Computed values

lithium–hafnium neutral-atom pair in isolation, lowest electronic state found, relative to the separated-atom limit
functional: scalar-relativistic MP2
remark: not checked against measurements
interatomic potential energy U(r) at r = 0.4 Å: 677.3 eV
interatomic potential energy U(r) at r = 0.45 Å: 485.3 eV
interatomic potential energy U(r) at r = 0.5 Å: 354.1 eV
interatomic potential energy U(r) at r = 0.6 Å: 199.4 eV

molybdenum–cadmium neutral-atom pair in isolation, lowest electronic state found, relative to the separated-atom limit
functional: scalar-relativistic Hartree-Fock
remark: not checked against measurements
interatomic potential energy U(r) at r = 0.35 Å: 8101.3 eV
interatomic potential energy U(r) at r = 0.4 Å: 5563.1 eV
interatomic potential energy U(r) at r = 0.45 Å: 3958.1 eV
interatomic potential energy U(r) at r = 0.5 Å: 2916.3 eV
interatomic potential energy U(r) at r = 0.6 Å: 1680.6 eV
interatomic potential energy U(r) at r = 0.7 Å: 989.4 eV